Computed values

[HSE06+D3(BJ)] HfSeTe in P3m1, #156, arsenic dopant on a selenium site (site 1 of 4), on 1 of 16 sublattice sites: substitution energy = 2.02 eV
[HSE06] GaAl3P2Sb2 in Cm, #8: volume = 24.5 Å³ per atom
[HISS] gadolinium disilicate(010) slab in P21/c, #14, 16.5 Å thick layer: net magnetic moment = 1.27 μB per atom
[WC] TaRuAu(110) slab in I4mm, #107, 7.0 Å thick layer: calculated band gap = 0.00 eV
[MACE-MPA-0 (machine-learned potential)] MnZn4Ga8 in Immm, #71: volume = 16.6 Å³ per atom
[WC] ScV2Ga4 in I4/mmm: density of states within about 0.2 eV of the Fermi level = 0.516 states/eV per atom
[PBEsol] TaNi(001) slab in P4/nmm, #129, 17.3 Å thick layer: surface energy = 3.51 J/m²
[rVV10] In3Si3PTe8 in C2/m, #12, two widely spaced dopants: calculated gap between filled and empty levels = 0.000 eV
[r2SCAN] Sc4CoPd2Zn(10-10) slab in R-3m, #166, 6.6 Å thick layer: work function = 3.38 eV
[r2SCAN] Mo3VSeTe7 in P3m1, #156, sulfur dopant on a tellurium site (site 6 of 7), on 1 of 21 sublattice sites: net spin moment of the cell = 3.047 μB, largest spin moment on one atom = 1.143 μB
[HSE06] FeCoNiAl in F-43m, neutral Al-on-Ni antisite, 32-atom cell: density of states within about 0.4 eV of the Fermi level = 0.218 states/eV per atom, spin polarisation near the Fermi level = -3.82 %, net spin moment of the cell = 44.21 μB, largest spin moment on one atom = 3.466 μB
[r2SCAN+D3(BJ)] Ga4Al4TeSe3S4 in P3m1, #156: volume = 23.9 Å³ per atom